Calculated properties

cubic NiIn$_{4}$ (Im$\bar{3}$m); r2SCAN meta-GGA; mean Bader charge (Ni) -0.42 e; mean Bader charge (In) 0.10 e
C7H3CdNO4 (P21/c, No. 14); r2SCAN+rVV10; shear modulus 12.9 GPa; Young's modulus 33.3 GPa; Poisson ratio 0.30; density 2.78 g/cm³; hydrostatic bulk modulus 21.9 GPa; universal anisotropy index 3.2